When the selenium adatom defect on an unsupported 2H-WSe2 monolayer with 2% in-plane biaxial tensile strain is calculated with rev-vdW-DF2 (remark: not checked against measurements), the binding energy of the free neutral atom to the sheet (positive if bound) is 1.41 eV. When interstitial N inside the layer in free-standing monolayer 2H-MoS2 is calculated with HSE (remark: the same atoms are lower as another defect; not checked against measurements), the binding energy of the free neutral atom to the sheet (positive if bound) is 0.64 eV. We ran HSE on the sulfur adatom defect on an unsupported 2H-WS2 monolayer with 2% in-plane biaxial tensile strain (remark: not checked against measurements) and found that its binding energy of the free neutral atom to the sheet (positive if bound) is 1.55 eV. We ran r2SCAN+rVV10 on free-standing 2H-MoTe2 monolayer with an adsorbed Pt atom (remark: the same atoms are lower as another defect; not checked against measurements) and found that its binding energy of the free neutral atom to the sheet (positive if bound) is 3.64 eV. When the in-layer Ti interstitial defect in free-standing ML 1T-HfS2 is calculated with r2SCAN+rVV10 (remark: depends on the cell's size; a carrier spreads over the cell; the same atoms are lower as another defect; not checked against measurements), the binding energy of the free neutral atom to the sheet (positive if bound) is 3.13 eV.